Simulation summary

We ran r2SCAN ΔSCF on a Ga atom (neighbours O at 1.78, 1.86 and 1.90 Å; H at 1.60 Å; nearest metal Zn at 3.02 Å; 1.6 Å from the defect) at an O vacancy holding one H (charge +1; as H on metal; the missing O was bonded to 2 In and 2 Ga; nearest metals Ga at 1.9 Å, In at 2.2 Å, Ga at 2.6 Å, In at 2.8 Å and In at 3.5 Å) in amorphous InGaZnO₄ generated with a cooling rate of 270 K/ps (remark: not checked against measurements; a learned potential made the glass; without the cell's charged background, about 0.2 eV higher per unit of positive charge) and found that its Ga 2p core-level binding energy shift relative to the Ga average in the defect-free film is -0.42 eV. When C_O in α-quartz SiO₂ (spin state with total moment 1 μB for defect charge +1 and 2 μB for defect charge 0, metastable form of the defect at charge 0) is calculated with DFT (r2SCAN) (remark: one charge is never the lowest (negative U); one vibration describes it poorly; from an extrapolated curve; such barriers missed their lab check, and real ones can be far lower), the E_b,n (classical, CC diagram, q = +1 before capture) is 0.00 eV, the non-radiative electron-capture barrier by Marcus theory, starting from charge state +1 is 0.00 eV and the Marcus barrier for valence-band hole capture by the 0 charge state is 0.24 eV.